Computed values

* monoclinic Hf1 O8 Si3 in C2: SevenNet-l3i5+D3(BJ) (machine-learned potential) volume 17.3 Å³ per atom
* hexagonal cadmium(II) sulfide (CdS) in P63mc, on the lattice of CdSe: mBJ computed band gap 2.46 eV [lab value: unstrained CdS (P63mc): band gap 2.4 eV (295 K)]